DFT results

Crystal, System, Theory, Remark, Result
bare TiN(100), "reaction RuCp2 → C10H9Ru* + H* (by C-H scission, on the surface's metal atoms; RuCp2 = bis(cyclopentadienyl)ruthenium) at a full inhibitor layer of butanethiol (bound by BuSH → C4H9S* + ½ H2; 5.6 per nm²), 1.78 nm² cell, gas at 10 Pa", transition-state theory on optB88-vdW//r2SCAN+rVV10, "not checked against measurements; from a constrained structure, not a true saddle; the inhibitors move aside, over an unknown barrier; the reference layer relaxed to a lower form; with estimated vibrations", Arrhenius activation energy of the reaction from the adsorbed state (250 °C) 5.83 eV; log10 of the rate constant of the reaction from the adsorbed state in s⁻¹ (250 °C) -43.4; log10 of the reaction probability per collision (250 °C) -55.2
electron-induced dipolar dissociation of gaseous C6F12O into (CF3)2CFCO⁺ and C2F5⁻, parent molecule: perfluoro(2-methyl-3-pentanone), B2GP-PLYP-D3(BJ)//ωB97X-D3(BJ), not checked against measurements, thermochemical threshold energy at 0 K 9.83 eV